DFT results

GeSe in the amorphous state, reaction Ge-Se + CH3OH → Ge-OCH3 + H-Se of one molecule with one Ge-Se bond, at one 2.58 Å bond picked as typical, with the attacked Ge bonded to 2 Se and 1 Ge, and the leaving Se to 3 Ge at angles of 92° and 93° to the bond, in the product | r2SCAN+rVV10 (remark: a learned potential made the glass; other bonds change too) | Bader effective charge of the Ge being attacked: 0.90 e | AIM charge on the departing selenium atom: -0.29 e | Bader charge of the molecule-derived O: -1.20 e | Bader effective charge of the H atom that undergoes transfer: 0.01 e